[DFT (r2SCAN)] ordered Ge₀.₅Si₀.₅S₂ (space group I-4): static dielectric constant = 7.6
[r2SCAN+U and HSE06] Li2MnO2 (space group P-3m1): static dielectric constant = 13.1
[r2SCAN+U and HSE06] orthorhombic chromium molybdate: static dielectric constant = 6.8
[r2SCAN+U and HSE06] In₂AlCrO₆ (space group R3): static dielectric constant = 12.5
[r2SCAN+U and PBEsol+U] Ag₂NiMnO₄ (space group P2/m): static dielectric constant = 14.3
[DFT (r2SCAN)] ferroelectric strontium bismuth niobate: static dielectric constant = 95.6; vs lab value: static permittivity 190 (ceramic, 298 K, small-signal, approximate)
[r2SCAN+U and HSE06] Ba₂CrMoO₆ (space group I4/mmm): static dielectric constant = 24.3
[DFT (r2SCAN)] itsiite (Ba₂CaSi₄B₂O₁₄): static dielectric constant = 7.2
[DFT (r2SCAN)] Ca2SnO2Se2 (space group C2/m): static dielectric constant = 16.7
[r2SCAN and r2SCAN+rVV10] Cd₃BeTe₄ (space group I-42m): static dielectric constant = 10.3
[r2SCAN and HSE06] BaCuP₂O₇ (space group P-1): static dielectric constant = 8.3
[r2SCAN+U and HSE06] CaTi4O8 (space group P-1): static dielectric constant = 23.7
[DFT (r2SCAN)] Al2Sn2S5 (space group Pna21): static dielectric constant = 19.8
[PBEsol+U] Y₆IrO₁₂ (space group R-3): static dielectric constant = 20.1
[r2SCAN+U and HSE06] wurtzite cobalt(II) oxide: static dielectric constant = 8.1; vs lab value: CoO (phase not stated): static permittivity 12.9 (single crystal, 300 K, 100 Hz to 100 MHz)
[DFT (r2SCAN)] Ca₃SnF₂ (space group Cmcm): static dielectric constant = 21.6
[r2SCAN and r2SCAN+rVV10] SnGeO₃ (space group R-3): static dielectric constant = 9.8
[r2SCAN and HSE06] defect chalcopyrite manganese thiogallate: static dielectric constant = 8.1
[r2SCAN and r2SCAN+rVV10] zinc-blende magnesium telluride: static dielectric constant = 7.2; vs lab value: MgTe (β, wurtzite, P63mc): static permittivity 6.1
[r2SCAN+U and HSE06] Sr₃Ta₂VO₉ (space group P-3m1): static dielectric constant = 32.0
[r2SCAN and r2SCAN+rVV10] iodosyl trifluoride (space group P2₁2₁2₁): static dielectric constant = 7.9
[r2SCAN and r2SCAN+rVV10] W₃Se₂S₄ (space group P-6m2): static dielectric constant = 10.6
[PBEsol+U] Ba₆Ru₂ON₆ (space group R-3): static dielectric constant = 26.1
[r2SCAN and HSE06] NiSnOS (space group P-1): static dielectric constant = 25.7
[r2SCAN and HSE06] Ba2Cu(OH)6 (space group P21/c): static dielectric constant = 10.8
[DFT (r2SCAN)] PON (space group I212121): static dielectric constant = 6.0
[r2SCAN and r2SCAN+rVV10] BaSrZnAs2 (space group Cmc21): static dielectric constant = 17.3
[r2SCAN and r2SCAN+rVV10] minyulite (KAl₂(PO₄)₂(OH)·4H₂O): static dielectric constant = 6.0
[DFT (r2SCAN)] Ca₇NbSi₂N₉ (space group P2₁/m): static dielectric constant = 21.8
[DFT (r2SCAN)] Nd3CuGeS7 (space group P63): static dielectric constant = 15.0
[r2SCAN and r2SCAN+rVV10] BaAs₂P (space group C2/m): static dielectric constant = 14.6
[DFT (r2SCAN)] La6TeO12 (space group R-3): static dielectric constant = 17.3